First-principles data

According to DFT-LDA, a neutral vacancy on the Hf sublattice (site 1 of 2) in MgHf4S8 in C2/m, #12 (26-atom cell, from the pure elements) (remark: doubtful: it includes the strain energy of another functional's geometry) has a defect formation energy of 4.0 eV.